Computed values

| Formula | Case | Theory | Remark | Result |
|---|---|---|---|---|
| non-crystalline In-Zn oxide of metal composition In:Zn = 1:1 | O atom (bonded to 2 In and 2 Zn; 3.58 Å from the defect) at interstitial H (charge -1; as H on metal; nearest metals Zn at 1.6 Å, In at 2.0 Å, Zn at 2.4 Å, Zn at 2.7 Å and Zn at 3.1 Å) | HSE06 on r2SCAN geometries | such values missed their lab check; a learned potential made the glass; usually not the lowest form at this charge; includes a lasting rearrangement of the glass; the sign means little, as η is near 1 | ¹⁷O QCC (C_Q) -2.82 MHz |
| a-In–Ga–Zn–O with cation ratio In:Ga:Zn = 10:1:1 | O atom (bonded to 3 In at 2.07 to 2.31 Å), defect-free, melt-quenched sample 7 | r2SCAN with semicore states | such values missed their lab check; a learned potential made the glass | ¹⁷O QCC (C_Q) 4.55 MHz |
| non-crystalline In-Ga oxide of metal composition In:Ga = 1:1 | O atom (bonded to 2 In and 1 Ga at 1.82 to 2.29 Å), defect-free, melt-quenched sample 8 | LAK on r2SCAN geometries | such values missed their lab check; a learned potential made the glass | ¹⁷O QCC (C_Q) 4.27 MHz |
| non-crystalline In-Zn oxide of metal composition In:Zn = 2:1 | O atom (bonded to 4 In at 2.08 to 2.25 Å), defect-free, melt-quenched sample 8 | r2SCAN with semicore states | such values missed their lab check; a learned potential made the glass | ¹⁷O QCC (C_Q) -1.71 MHz |
| a-In–Ga–Zn–O with cation ratio In:Ga:Zn = 1:3:2 | O atom (bonded to 1 In and 2 Ga; 3.41 Å from the defect) at interstitial H (charge -1; as a hydroxyl; nearest metals Ga at 2.4 Å, Ga at 2.7 Å, Ga at 2.7 Å, In at 2.7 Å and In at 2.8 Å) | LAK on r2SCAN geometries | such values missed their lab check; a learned potential made the glass; metals trap two of the electrons, and in HSE06 such forms are almost never as stable as charge +1 | ¹⁷O QCC (C_Q) 4.30 MHz |
| non-crystalline Ga-Zn oxide of metal composition Ga:Zn = 1:2 | O atom (bonded to 1 Ga and 3 Zn; to 1 Ga and 2 Zn without the defect; 3.48 Å from the defect) at an O vacancy holding one H (charge -1; as H on metal; the missing O was bonded to 3 Ga; nearest metals Ga at 1.5 Å, Ga at 1.9 Å, Ga at 2.0 Å, Zn at 2.5 Å and Zn at 3.4 Å) | HSE06 on r2SCAN geometries | such values missed their lab check; a learned potential made the glass; it may ionize in a larger cell; metals trap two of the electrons, and in HSE06 such forms are almost never as stable as charge +1 | ¹⁷O QCC (C_Q) 2.73 MHz |
| non-crystalline In-Ga oxide of metal composition In:Ga = 1:2 | O atom (bonded to 1 In and 3 Ga; to 3 Ga without the defect; 3.89 Å from the defect) at an O vacancy holding one H (charge -1; as H on metal; the missing O was bonded to 1 In and 3 Ga; nearest metals Ga at 1.7 Å, Ga at 1.9 Å, Ga at 2.2 Å, In at 2.5 Å and Ga at 3.4 Å) | r²SCAN | such values missed their lab check; a learned potential made the glass; it may ionize in a larger cell; metals trap two of the electrons, and in HSE06 such forms are almost never as stable as charge +1 | ¹⁷O QCC (C_Q) 3.22 MHz; EFG tensor asymmetry 0.69 |
| a-In–Ga–Zn–O with cation ratio In:Ga:Zn = 5:1:6 | O atom (bonded to 2 In and 2 Zn; to 2 In and 1 Zn without the defect; 3.29 Å from the defect) at an O vacancy with one H 2.5 Å away (charge -1; as H on metal; the missing O was bonded to 3 In; the metals nearest to the vacant site are In at 1.9 Å, In at 2.2 Å, In at 2.4 Å, In at 2.5 Å and Ga at 3.6 Å) | HSE06 on r2SCAN geometries | such values missed their lab check; a learned potential made the glass; it may ionize in a larger cell; metals trap two of the electrons, and in HSE06 such forms are almost never as stable as charge +1; includes a lasting rearrangement of the glass | ¹⁷O QCC (C_Q) 4.16 MHz |
| amorphous Ga-Zn oxide (Ga:Zn = 5:1) | O atom (bonded to 2 Ga and 2 Zn; 3.75 Å from the defect) at an O vacancy with one H 2.4 Å away (charge -1; as H on metal; the missing O was bonded to 3 Ga; the metals nearest to the vacant site are Ga at 1.5 Å, Ga at 1.7 Å, Ga at 2.1 Å, Ga at 3.1 Å and Zn at 3.4 Å) | LAK on r2SCAN geometries | such values missed their lab check; a learned potential made the glass; metals trap two of the electrons; the sign means little, as η is near 1 | ¹⁷O QCC (C_Q) -2.65 MHz |
| amorphous In-Ga-Zn oxide (In:Ga:Zn = 1:2:1) | O atom (bonded to 2 Ga and 1 Zn at 1.85 to 1.95 Å), defect-free, quenched sample 5 | LAK on r2SCAN geometries | such values missed their lab check; a learned potential made the glass | ¹⁷O QCC (C_Q) 5.01 MHz |
| a-In–Ga–Zn–O with cation ratio In:Ga:Zn = 1:3:6 | O atom (bonded to 1 In, 1 Ga and 1 Zn at 1.77 to 2.18 Å), defect-free, melt-quenched sample 6 | LAK on r2SCAN geometries | such values missed their lab check; a learned potential made the glass | ¹⁷O QCC (C_Q) 4.42 MHz |
| a-In–Ga–Zn–O with cation ratio In:Ga:Zn = 2:1:3 | O atom (bonded to 2 In and 1 Zn; 2.91 Å from the defect) at interstitial H (charge -1; as H on metal; nearest metals Ga at 1.6 Å, In at 1.9 Å, Zn at 2.7 Å, Zn at 3.0 Å and Ga at 3.2 Å) | LAK on r2SCAN geometries | such values missed their lab check; a learned potential made the glass; usually not the lowest form at this charge | ¹⁷O QCC (C_Q) 4.38 MHz |
| non-crystalline In-Ga oxide of metal composition In:Ga = 2:1 | O atom (bonded to 1 In and 2 Ga at 1.89 to 2.03 Å), defect-free, melt-quenched sample 7 | r2SCAN with semicore states | such values missed their lab check; a learned potential made the glass; the sign means little, as η is near 1 | ¹⁷O QCC (C_Q) 4.32 MHz |
| a-In–Ga–Zn–O with cation ratio In:Ga:Zn = 2:1:2 | O atom (bonded to 1 In, 1 Ga and 2 Zn; 2.84 Å from the defect) at an O vacancy (charge 0; the missing O was bonded to 1 Ga and 3 Zn; nearest metals Zn at 1.2 Å, Ga at 1.9 Å, Zn at 2.3 Å, Zn at 2.6 Å and Zn at 3.6 Å) | HSE06 on r2SCAN geometries | such values missed their lab check; a learned potential made the glass | ¹⁷O QCC (C_Q) -2.65 MHz |
| non-crystalline In-Zn oxide of metal composition In:Zn = 1:3 | O atom (bonded to 3 In and 1 Zn at 2.08 to 2.23 Å), defect-free, melt-quenched sample 6 | LAK on r2SCAN geometries | such values missed their lab check; a learned potential made the glass | ¹⁷O QCC (C_Q) -1.83 MHz |
| a-In–Ga–Zn–O with cation ratio In:Ga:Zn = 1:1:4 | O atom (bonded to 2 In and 2 Zn; 2.95 Å from the defect) at interstitial H (charge +1; as a hydroxyl; nearest metals Zn at 2.4 Å, Zn at 2.5 Å, Zn at 2.5 Å, Zn at 2.7 Å and In at 3.2 Å) | LAK on r2SCAN geometries | such values missed their lab check; a learned potential made the glass | ¹⁷O QCC (C_Q) 1.92 MHz |